Simulation summary

Sn<sub>4</sub>Se<sub>3</sub>S<sub>2</sub> in C2/m / r2SCAN+rVV10 / real permittivity ε′ at 633 nm 15 / ε″(633 nm) 8.7